CuBSeS (space group Cc)
functional: derived from AMSET without the carriers' screening of phonons (r2SCAN's bands fitted to HSE06's, with spin-orbit coupling), and from the phonons' Boltzmann equation (r2SCAN)
peak n-type ZT at 600 K with the lattice thermal conductivity scaled from 300 K: 0.205

spinel mercury indium sulfide
functional: derived from AMSET without the carriers' screening of phonons (r2SCAN's bands fitted to HSE06's, with spin-orbit coupling), and from the phonons' Boltzmann equation (r2SCAN+rVV10)
peak n-type ZT at 600 K with the lattice thermal conductivity scaled from 300 K: 0.174

NaNiIO6 (space group P312, #149)
functional: derived from AMSET without the carriers' screening of phonons (r2SCAN's bands fitted to HSE06's, with spin-orbit coupling), and from the phonons' Boltzmann equation (r2SCAN+U)
peak n-type ZT at 600 K with the lattice thermal conductivity scaled from 300 K: 0.024

NaGaTe2 (space group I4/mcm, #140)
functional: derived from AMSET without the carriers' screening of phonons (r2SCAN's bands fitted to HSE06's, with spin-orbit coupling), and from the phonons' Boltzmann equation (r2SCAN+rVV10)
peak n-type ZT at 600 K with the lattice thermal conductivity scaled from 300 K: 0.363

Sr2Bi2Te5 (space group P-3m1, #164)
functional: derived from AMSET without the carriers' screening of phonons (r2SCAN's bands fitted to HSE06's, with spin-orbit coupling), and from the phonons' Boltzmann equation (r2SCAN+rVV10)
peak n-type ZT at 600 K with the lattice thermal conductivity scaled from 300 K: 0.113

Zn3BeS4 (space group I-42m, #121), temperature: 600, bands: hse06, carriers: electrons, doping: 19
functional: derived from AMSET without the carriers' screening of phonons (r2SCAN's bands fitted to HSE06's, with spin-orbit coupling), and from the phonons' Boltzmann equation (r2SCAN+rVV10)
peak n-type ZT at 600 K with the lattice thermal conductivity scaled from 300 K: 0.059

copper aluminum telluride (space group I-42d, #122)
functional: derived from AMSET without the carriers' screening of phonons (r2SCAN's bands fitted to HSE06's, with spin-orbit coupling), and from the phonons' Boltzmann equation (r2SCAN+rVV10)
peak n-type ZT at 600 K with the lattice thermal conductivity scaled from 300 K: 0.51

ZnBe2S3 (space group Fdd2, #43)
functional: derived from AMSET without the carriers' screening of phonons (r2SCAN's bands fitted to HSE06's, with spin-orbit coupling), and from the phonons' Boltzmann equation (r2SCAN+rVV10)
peak n-type ZT at 600 K with the lattice thermal conductivity scaled from 300 K: 0.072

BaCu2GeSe4 (space group P3_121, #152)
functional: derived from AMSET without the carriers' screening of phonons (r2SCAN's bands fitted to HSE06's, with spin-orbit coupling), and from the phonons' Boltzmann equation (r2SCAN)
peak n-type ZT at 600 K with the lattice thermal conductivity scaled from 300 K: 0.53

kesterite-type CZGS, temperature: 300
functional: derived from AMSET without the carriers' screening of phonons (r2SCAN's bands fitted to HSE06's, with spin-orbit coupling), and from the phonons' Boltzmann equation (r2SCAN)
peak n-type ZT at 600 K with the lattice thermal conductivity scaled from 300 K: 0.108